Formula, Symmetry, Case, Theory, Remark, Result
barium titanium bismuth selenide (Ba₂TiBiSe₆), "R3̄, #148", fixed Sr₂TiBiSe₆ cell, r2SCAN-L, "doubtful: the average over energy may be far from the value at the Fermi level itself, and can even change the other way", density of states within about 0.2 eV of the Fermi level 0.623 states/eV per atom
SnSbSe₂, "P2₁/m, #11", -, HSE06, -, density of states within about 0.2 eV of the Fermi level 0.159 states/eV per atom
PbTiS3, Pm-3m, -, r2SCAN, -, density of states within about 0.2 eV of the Fermi level 0.224 states/eV per atom
VAu2, Immm, -, WC, not the ground state, density of states within about 0.2 eV of the Fermi level 1.073 states/eV per atom; mean Fermi velocity 2.250 10⁵ m/s; spin polarisation near the Fermi level 69.96 %; largest spin moment on one atom 1.432 μB
YPdGa intermetallic, "P6̄2m, #189", -, PBEsol, -, density of states within about 0.2 eV of the Fermi level 0.660 states/eV per atom
Co₃Ga intermetallic, "Fm3̄m, #225", -, LDA (VWN), -, density of states within about 0.2 eV of the Fermi level 1.361 states/eV per atom; mean Fermi velocity 1.989 10⁵ m/s; spin polarisation near the Fermi level -66.11 %; largest spin moment on one atom 1.658 μB
barium copper oxide (Ba₂CuO₃), "Immm, #71", "biaxial ε∥ = +2.4%, (001) plane", SCAN, -, "density of states within about 0.2 eV of the Fermi level 0.115 states/eV per atom; energy relative to the unstrained cell 8.238 meV/atom; mean in-plane stress, positive in tension 3.417 GPa"
TiNi4Al5, P4/mmm, -2% biaxial strain in the (001) plane, PBEsol, -, "density of states within about 0.2 eV of the Fermi level 0.508 states/eV per atom; energy relative to the unstrained cell 6.634 meV/atom; mean in-plane stress, positive in tension -3.574 GPa"
Ag₂Pt₂Ga intermetallic, "Immm, #71", fixed Mg₂Pt₂Ga cell, r2SCAN, -, density of states within about 0.2 eV of the Fermi level 0.235 states/eV per atom
Ga₃SbN₂As₂, "Pm, #6", -, r2SCAN-L, -, density of states within about 0.2 eV of the Fermi level 0.024 states/eV per atom
YRu₂Cd₃ intermetallic, "P6/mmm, #191", external pressure of 15 GPa, r2SCAN, -, density of states within about 0.2 eV of the Fermi level 0.833 states/eV per atom
Pd6AuAg, P4/mmm, -, PBEsol, doubtful, density of states within about 0.2 eV of the Fermi level 1.046 states/eV per atom
CrFe₂Ru intermetallic, "I4/mmm, #139", -, PBEsol, doubtful, density of states within about 0.2 eV of the Fermi level 1.074 states/eV per atom; mean Fermi velocity 3.464 10⁵ m/s; spin polarisation near the Fermi level -40.71 %; shear modulus (Hill average) 151.2 GPa; Young's modulus (Hill average) 377.9 GPa; elastic constant C11 390.0 GPa
Sc₄AuAg₂Al intermetallic, "R3̄m, #166", -, r2SCAN, -, density of states within about 0.2 eV of the Fermi level 0.719 states/eV per atom; shear modulus (Hill average) 36.68 GPa; Young's modulus (Hill average) 97.32 GPa; elastic constant C11 154.6 GPa; elastic constant C12 71.79 GPa; elastic constant C13 54.13 GPa
Y₃FeAl₅ intermetallic, "P6̄2m, #189", -, SOGGA, not the ground state, density of states within about 0.2 eV of the Fermi level 0.820 states/eV per atom; spin polarisation near the Fermi level -53.67 %; largest spin moment on one atom 1.410 μB
scandium zirconium manganese antimonide (Sc₃Zr₃MnSb₂), "P6̄2m, #189", external pressure of 3 GPa, PBEsol, -, density of states within about 0.2 eV of the Fermi level 1.266 states/eV per atom; largest spin moment on one atom 0.058 μB; spin polarisation near the Fermi level 2.30 %